At the r2SCAN+rVV10 level, InZnN [P4/nmm, no. 129] shows a volume of 17.3 Å³ per atom.
At the r2SCAN level, TlIn(BO3)2 [R-3] shows a volume of 11.0 Å³ per atom.
According to r2SCAN+rVV10, BaRbP [P4/nmm, no. 129] has a volume of 40.5 Å³ per atom.
At the r2SCAN level, Sc2ZnS4 [Fd-3m, no. 227] shows a mean electron effective mass of 0.32 electron masses.